Calculations on C-doped SiGe (F-43m, 2.2×10²⁰ cm⁻³, 0.926% of Ge sites substituted) (non-SOC calculation, ordered alloy host at its undoped r2SCAN lattice constants, periodic neutral impurity array) with LAK on r2SCAN geometries (remark: not checked against measurements) yield a doped-to-undoped conduction band velocity ratio at the filling level for one electron per dopant, corrected for supercell band folding of 0.97, a Bloch character of the unfolded conduction band at the filling level for one electron per dopant atom of 94 %, a proportion of conduction-band wavefunction weight on C sites at E_F assuming one electron per dopant of 0.6 % and a wavefunction weight of the undoped conduction band on the replaced atom, at the nominal Fermi level for one electron per impurity atom of 0.5 %. With DFT (PBEsol), we obtain for an Al interstitial defect (Alᵢ) in β-Si₃N₄ (most stable configuration on the diffusion path) (remark: not checked against measurements) an Ω_rel for q = +3 with E_F at the valence-band maximum of 1.1 Å^3 and an Ω_rel for q = +3 with E_F at the conduction-band minimum of 7.4 Å^3. Calculations on an In atom (neighbours O at 2.01, 2.04, 2.16, 2.17 and 2.38 Å; nearest metal Ga at 3.00 Å; 2.17 Å from the defect) at an O vacancy (charge +1; the missing O was bonded to 1 In and 2 Ga; nearest metals Ga at 1.8 Å, Ga at 1.9 Å, In at 2.2 Å, Ga at 3.0 Å and Ga at 3.2 Å) in amorphous 1:4:1 indium-gallium-zinc oxide with LAK on r2SCAN geometries (remark: not checked against measurements; a learned potential made the glass; the isotropic part lacks core polarization; this form is never the stable one in HSE06) yield a ¹¹⁵In Fermi contact hyperfine coupling of 93.0 MHz, a smallest-magnitude principal value of the ¹¹⁵In hyperfine tensor of 84.0 MHz, a middle eigenvalue of the In-115 hyperfine matrix (ordered by magnitude) of 85.0 MHz and a ¹¹⁵In hyperfine interaction along the principal axis of strongest coupling of 109 MHz. Calculations on Cu(dmap)2 + H → Cu(CH₃N(CH₂)CH₂CH(CH₃)O)(dmap) + H₂ (abstraction, gas phase) (dmap: 1-dimethylamino-2-propoxide) with ωB97X-D3(BJ) yield a change in entropy from reactants to products at 298 K and 1 bar of 14.5 J/(mol K) and a change in zero-point energy on reaction of -4.8 kJ mol⁻¹. With scalar-relativistic CCSD(T), we obtain for an isolated neutral Ga–Re atom pair (ΔE = E_pair − ΣE_atom, lowest electronic state identified) (remark: not checked against measurements) an interaction energy ΔE_int at 0.9 Å of 280.4 eV. Calculations on Ga–N bond cleavage in GaCl₂(H₂O)-NH₂ (a cluster model of GaN) by HF in aqueous solution (3 additional explicit H₂O, etchant at 1 mol L⁻¹, path starting with binding of the new group at the metal center) with r2SCAN-D4/SMD//B3LYP-D4 (remark: this method missed its lab check; the metal has fewer neighbors than in many solids, so may react far more easily than its film; the metal may hold too few waters; ωB97M-V's barriers on metals are below measured ones) yield a ΔG‡(25 °C, largest rise from reactants or any earlier minimum) of 41.2 kJ mol⁻¹ and a lg(k/s⁻¹) per bond from Eyring theory at 25 °C and c(etchant) = 1 mol/L of 5.6. With r2SCAN ΔSCF on r2SCAN+rVV10 geometries, we obtain for a Cl atom (bonded to Si, and to Ir of the surface) of intact adsorbed SiMe3Cl on Ir(111)-(2×2) with 0.25 ML of O in fcc sites (0.98 nm⁻² coverage) (remark: not checked against measurements; at best metastable, as a reacted form is lower) a core-level Cl 2p3/2 binding-energy shift (relative to Cl bonded to Si in gaseous SiMe3Cl, after adding the adsorbate-free surface's work function) of -0.41 eV, an initial-state part of the Cl 2p3/2 shift (relative to Cl bonded to Si in gaseous SiMe3Cl, after adding the adsorbate-free surface's work function) of 2.17 eV and a final-state (screening) part of the Cl 2p3/2 shift (relative to Cl bonded to Si in gaseous SiMe3Cl, after adding the adsorbate-free surface's work function) of -2.58 eV. With r2SCAN-D4//ωB97X-D3(BJ), we obtain for gaseous AcOEt (name: ethyl acetate) (remark: not checked against measurements; the ion is at best metastable) an adiabatic electron affinity (anion is a weakly bound complex of fragments) of -0.13 eV.